Calculated properties

crystal; symmetry; system; functional; remark; isotropic component of the aluminum-27 hyperfine interaction [MHz]; b(²⁷Al) = (A∥ − A_iso)/2 [MHz]
wurtzite aluminum nitride; P63mc; Al-site Cr, charge +1, spin 1, about C3v symmetry, nucleus: Al with 4 N at 1.88 to 1.93 Å, 3.11 Å from the atom with the most spin, mean of 3 alike; HSE06; the isotropic part lacks core polarization; 5.49; 0.90
alpha-aluminum oxide; R-3c; complex formed by Al-site Mg and Al-site Mg, charge -1, spin 1/2, about C1 symmetry, nucleus: Al with 6 O at 1.83 to 2.01 Å, 1.83 Å from the atom with the most spin; HSE06; the isotropic part lacks core polarization; -24.9; 1.12